First-principles data

Calculations on Li2CuSiP (space group R3m) with DFT-PBE yield a volume of 15.0 Å³ per atom. With r²SCAN+rVV10, we obtain for Y2HS2 (space group P4/nmm) a width of the clear window above the lowest plasmon of 0.00 eV, a width of the hyperbolic range of photon energy of 0.46 eV, a chroma C* of 10, a lightness L* of 46, a redness a* of 10 and a yellowness b* of -1. With r²SCAN+rVV10, we obtain for YAs2O4I (space group Amm2) a density of 5.23 g/cm³ and an energy above competing phases of 72 meV/atom. Calculations on Ta2NbSe2 (space group I4/mmm) with vdW-DF3-opt2 yield a net moment of 0.00 μB per atom. Calculations on LiIn(CO3)2 (space group C2/c) with DFT-HSE06 yield a calculated least direct gap of 5.80 eV, a density of 3.71 g/cm³ and an energy above competing phases of 38 meV/atom. Calculations on PbTiS3 (space group P2_1/c) with DFT-r2SCAN yield a volume of 22.2 Å³ per atom. With a learned potential, on a structure that the potential relaxed and DFT didn't, we obtain for BaPd2Zn2 (space group I4/mmm) a volume by a learned potential, on a structure that it relaxed and DFT didn't of 20.85 Å³ per atom, a formation energy by a learned potential, on a structure that it relaxed and DFT didn't of -0.535 eV per atom and an energy above rivals by a learned potential, on a structure that it relaxed and DFT didn't of 54 meV per atom. Calculations on K2PoF6 (space group P-31m) with harmonic phonons in HSE06 (as a correction to r²SCAN's) yield a lowest optical phonon at Γ (negative if imaginary) by HSE06 of 29 cm⁻¹, a highest phonon at Γ without the LO shift by HSE06 of 519 cm⁻¹, a lowest phonon among the waves that double the cell (negative if imaginary) by HSE06 of 29 cm⁻¹, a most imaginary phonon (negative, or 0 if there is none) by HSE06 of 0 cm⁻¹, a top of the phonon spectrum by HSE06 of 521 cm⁻¹ and a mean phonon frequency by HSE06 of 186 cm⁻¹. Calculations on MgRhH (space group Pmma) with DFT-r2SCAN yield a volume of 11.0 Å³ per atom. With perturbation theory (r²SCAN), we obtain for Li6BeO4 (space group Cmcm) (temperature: 300, bands: hse06, carriers: holes, doping: 19) an electronic permittivity, as AMSET was given it of 2.7. Calculations on LaNiIn4 (space group Cmcm) with DFT-r2SCAN yield a density of 7.91 g/cm³, an energy above competing phases of -24 meV/atom, a cohesive energy of 3.52 eV/atom and a states at Fermi level of 0.37 per eV per atom. With DFT-HSE06, we obtain for NaNO3 (space group Ama2) a calculated band gap of 5.09 eV.